- single Mo atom adsorbed on Cu(110) at a biaxial strain of −1.5%: DFT (PBEsol) (remark: not checked against measurements; the adatom is metastable, as it's lower once it enters or rearranges the surface; functionals disagree on its spin) hopping diffusion barrier in the easiest direction 0.176 eV, hopping diffusion barrier in the second easiest direction 1.661 eV, barrier for exchange with a surface atom 0.115 eV
- Ir adatom on Co(10-10): RPBE (remark: the same calculation in r2SCAN+rVV10 missed its lab check on barriers) hopping diffusion barrier in the easiest direction 0.084 eV, hopping diffusion barrier in the second easiest direction 1.145 eV, barrier for exchange with a surface atom 0.871 eV